| compound | space group | case | theory | remark | result |
|---|---|---|---|---|---|
| Si(100)-(2×1), with one OH and one H on each dimer, and every OH on the same side of the row | - | surface O atom (bonded to H and Si, and to Hf of the adsorbate; donating an H bond to O; level with the adsorbate-free surface's top heavy atom) beside intact adsorbed HfI4, coverage 0.85 per nm² | PBEsol ΔSCF on r2SCAN+rVV10 geometries | its lab check passed, but had no case like this | O 1s core ionization energy (relative to the vacuum level of the surface with no adsorbate, calibrated using one experimental peak) 537.32 eV |
| YNiAl | P-62m | r²SCAN geometry | DFT (PBEsol) | - | mean Fermi velocity vF 3.71 ×10⁵ m/s |